{"compound": "RbK2P", "space_group": "No. 225", "method": "PET-MAD-S 1.6 (machine-learned potential)", "B0 [GPa]": 18}
{"compound": "SrY2F8", "space_group": "No. 5", "method": "PBEsol", "B0 [GPa]": 94}
{"compound": "ScRhAu2", "space_group": "I-4m2", "method": "PBEsol", "B0 [GPa]": 171}
{"compound": "Mg2SeCl2", "space_group": "No. 164", "method": "rev-vdW-DF2", "B0 [GPa]": 30}